DFT results

## 4H-SiC(0001), with one H on each top Si atom, recoil ejection of SiH from the surface, kick 50° from the outward normal at a random open azimuth to the group SiH as a whole, which has 3 Si-C bonds to the surface and whose Si lies 1.49 Å below the highest atom, 0.98 nm² cell at 0 K
r2SCAN molecular dynamics results
remark: not checked against measurements; it probably has to squeeze past another atom
recoil energy at the ejection threshold: 14.5 eV
threshold recoil energy normalized to the frozen-atom removal energy: 1.41

## dimerized Si0.5Ge0.5(100) (2×1) precovered with one H per dimer atom and loaded with an additional 4.9 HCl per nm², recoil ejection of H from the surface, PKA: H with 1 H–Ge bond to the surface, depth from topmost atom: 1.98 Å, direction: outward normal, cell: 1.22 nm², temperature: 0 K
r2SCAN molecular dynamics results
remark: not checked against measurements
recoil energy at the ejection threshold: 3.35 eV
threshold recoil energy normalized to the frozen-atom removal energy: 1.03